Calculated properties

r2SCAN meta-GGA gives IrPt2Zn5 (I4/mmm) an absorption of a small sphere in water (400 to 700 nm) of 21 μm²/μm³ and an absorption of a small sphere in water (700 to 1350 nm) of 4.5 μm²/μm³.

r2SCAN meta-GGA gives cubic intermetallic Sc4NiPd (F-43m) an electrons outside the atoms per formula unit of 0.46.

r2SCAN meta-GGA gives trigonal titanium tin silicide (Ti10Sn6Si) (P-31m) a log moment slope with log volume of 6.52 and a hydrostatic bulk modulus of 117 GPa.

r2SCAN meta-GGA gives monoclinic intermetallic Sr2Ag3Au (Cm) a plasma frequency of 4.39 eV, a rms Fermi velocity of 7.55 ×10⁵ m/s, a resistivity times mean free path of 20.0 ×10⁻¹⁶ Ω m², a lowest plasma frequency of 3.91 eV, a highest plasma frequency of 4.87 eV and a resistivity times mean free path along best axis of 16.4 ×10⁻¹⁶ Ω m².

r2SCAN+rVV10 shifted to the HSE06 gap gives monoclinic BaBSe3 (P2_1/c) a refractive index at long wavelengths of 2.51, an electronic permittivity of 6.31, a refractive index at 589 nm of 3.00, a birefringence at long wavelengths of 0.504, a birefringence at 589 nm of 1.270 and an onset of direct absorption at 1 per μm of 2.23 eV.

r2SCAN+rVV10 predicts that monoclinic C16H12CoO6 (P2_1/c) has an electrons per atom (filled shells, O 2p) of 4.5 and a band centre from the valence band top (filled shells, O 2p) of -5.12 eV.

r2SCAN meta-GGA gives cubic niobium germanide (NbGe) (P2_13) a wavelength (dip in reflectance) of 420 nm and a reflectance (dip in reflectance) of 43 %.

HSE06 hybrid DFT predicts that monoclinic C13H18N2O4 (Cc) has a calculated band gap of 4.09 eV.